DFT results

compound; theory; result
monoclinic HfSe3(001) grown on monoclinic LaTaO4(001); r²SCAN+rVV10 with HSE06 band edges; "valence band offset Ev(HfSe3) − Ev(LaTaO4) 1.07 eV; conduction band offset Ec(HfSe3) − Ec(LaTaO4) -3.10 eV"
tetragonal HgCdTe2(100) [zincblende (110)] grown on tetragonal BaAu2O4(112); r²SCAN+rVV10 with HSE06 band edges; "valence band offset Ev(HgCdTe2) − Ev(BaAu2O4) 1.38 eV; conduction band offset Ec(HgCdTe2) − Ec(BaAu2O4) -1.20 eV"